Relaxed structures from a DFT study of these cases:
- solid Fe(C5Me5)(C4H4N) (C4H4N has SMILES c1cc[n-]c1); molecular crystal, an ordered model of a disordered crystal
- gaseous Fe(C5Me5)(C4H4N) (C4H4N has SMILES c1cc[n-]c1); an ordered model of a disordered crystal

They can include metastable forms, forms that only their symmetry keeps from distorting, and reference structures, such as a clean host or a free molecule. Many lattices were held, and may come from another functional.

The crystal (FeC14H19N), relaxed in rev-vdW-DF2 with the lattice free:
{"group": "P2_1/c", "cell": {"a": 8.022, "b": 13.265, "c": 13.496, "beta": 123.07}, "sites": [["C", "4e", 0.0144, 0.1219, 0.2694], ["C", "4e", 0.1449, 0.6056, 0.0275], ["C", "4e", 0.2055, 0.6208, 0.2846], ["C", "4e", 0.2453, 0.7001, 0.05], ["C", "4e", 0.2583, 0.0748, 0.7997], ["C", "4e", 0.2669, 0.6844, 0.7945], ["C", "4e", 0.2826, 0.236, 0.0814], ["C", "4e", 0.2917, 0.5039, 0.5803], ["C", "4e", 0.3284, 0.5321, 0.3175], ["C", "4e", 0.3326, 0.7078, 0.3155], ["C", "4e", 0.4505, 0.6769, 0.1006], ["C", "4e", 0.4643, 0.5694, 0.1061], ["C", "4e", 0.4657, 0.1725, 0.1314], ["C", "4e", 0.4688, 0.0639, 0.1306], ["Fe", "4e", 0.3542, 0.6177, 0.2013], ["H", "4e", 0.0127, 0.0912, 0.5107], ["H", "4e", 0.0494, 0.1059, 0.2021], ["H", "4e", 0.0782, 0.1963, 0.3075], ["H", "4e", 0.0927, 0.0657, 0.3406], ["H", "4e", 0.0984, 0.0807, 0.7315], ["H", "4e", 0.1244, 0.6745, 0.7091], ["H", "4e", 0.1728, 0.0299, 0.0871], ["H", "4e", 0.1783, 0.7253, 0.5324], ["H", "4e", 0.1894, 0.2294, 0.9839], ["H", "4e", 0.1897, 0.2125, 0.1146], ["H", "4e", 0.2294, 0.5198, 0.4858], ["H", "4e", 0.2475, 0.6563, 0.8645], ["H", "4e", 0.2849, 0.1071, 0.8828], ["H", "4e", 0.3176, 0.1835, 0.6016], ["H", "4e", 0.3314, 0.5768, 0.6265], ["H", "4e", 0.3379, 0.1222, 0.7715], ["H", "4e", 0.3779, 0.6362, 0.794], ["H", "4e", 0.4045, 0.0229, 0.3632], ["H", "4e", 0.4282, 0.2299, 0.3712], ["N", "4e", 0.2788, 0.5256, 0.0619]]}

A free molecule (14 C, 1 Fe, 19 H and 1 N atoms), relaxed in rev-vdW-DF2:
35
pbc="F F F"
H 1.408 2.998 0.141
H 1.017 2.71 -1.568
H 2.646 2.35 -0.956
H 0.27 1.165 -3.031
H -0.3 -0.511 -3.184
H 1.434 -0.146 -3.316
H 2.688 0.859 2.378
H 1.074 0.568 3.072
H 1.389 2.061 2.176
H -0.702 -2.413 -2.042
H -0.646 -3.164 -0.433
H 0.788 -3.203 -1.481
H -0.147 -2.793 1.735
H 0.441 -1.573 2.885
H 1.597 -2.609 2.021
H -1.599 2.888 0.07
H -2.354 -0.682 2.213
H -2.562 1.095 -1.788
H -3.052 -1.22 -0.398
N -1.824 1.286 1.499
C 1.571 2.314 -0.704
C 0.506 0.12 -2.779
C 1.604 0.983 2.204
C -0.065 -2.578 -1.16
C 0.647 -2.054 1.918
C -1.899 1.855 0.232
C -2.295 -0.015 1.354
C -2.412 0.923 -0.725
C -2.667 -0.284 -0.001
C 1.147 0.918 -0.37
C 0.666 -0.069 -1.304
C 1.185 0.311 0.936
C 0.409 -1.286 -0.574
C 0.731 -1.05 0.812
Fe -0.696 0.247 0.166

A free molecule (14 C, 1 Fe, 19 H and 1 N atoms), relaxed in rev-vdW-DF2:
35
pbc="F F F"
H 2.971 -1.492 -0.093
H 2.584 -0.975 -1.747
H 2.247 -2.646 -1.234
H 0.893 -0.277 -3.132
H -0.844 0.083 -3.216
H -0.284 -1.601 -3.306
H 0.818 -0.962 2.998
H 2.224 -1.373 1.993
H 0.995 -2.606 2.349
H -2.581 0.61 -1.94
H -3.169 0.684 -0.266
H -3.345 -0.815 -1.203
H -2.623 0.291 1.879
H -1.314 -0.25 2.951
H -2.438 -1.436 2.255
H -0.273 2.754 -1.783
H 2.845 1.467 0.769
H -1.277 2.954 0.775
H 0.746 2.118 2.431
N 1.53 2.024 -0.849
C 2.236 -1.592 -0.905
C -0.103 -0.626 -2.82
C 1.143 -1.536 2.117
C -2.672 0.038 -1.005
C -1.881 -0.505 2.044
C 0.226 2.506 -0.848
C 1.859 1.832 0.489
C -0.284 2.618 0.483
C 0.769 2.183 1.346
C 0.869 -1.181 -0.462
C -0.194 -0.742 -1.332
C 0.381 -1.141 0.892
C -1.339 -0.432 -0.516
C -0.982 -0.673 0.86
Fe 0.265 0.697 0.027
